Calculated properties

La3Ir7Pd2 [No. 166] was studied in HSE06, where its calculated bandgap energy equals 0.00 eV.
LaAlSe2 [Cm] (at 3 GPa) was studied in r²SCAN0 (remark: doubtful), where its calculated bandgap energy equals 1.58 eV.
FeCo4Zn2Sn [No. 123] was studied in HSE06, where its calculated bandgap energy equals 0.00 eV.
Hg3SbI3 [No. 6] was studied in WC, where its calculated bandgap energy equals 0.31 eV.
Within HSE06, Ca2Zn4S5Te [P3] is found to have a calculated bandgap energy of 2.95 eV.
When SrTiO3 (Pm-3m) is measured, the band gap is 3.2 eV (cubic perovskite). cubic strontium titanium trioxide [No. 221] was studied in HSE06, where its calculated bandgap energy equals 3.20 eV.
Pb2BiTaO6 [No. 25] was studied in HSE06, where its calculated bandgap energy equals 2.35 eV.
Within LAK, stibivanite (Sb2VO5) [No. 15] (ferromagnetic order) is found to have a calculated bandgap energy of 1.89 eV.